crystal & symmetry & functional & density of states within about 0.2 eV of the Fermi energy [states/eV per atom] & average electron speed at the Fermi level [10⁵ m/s] \\
\hline
Rb & Im-3m & GGA-PBE & 0.744 & 8.814 \\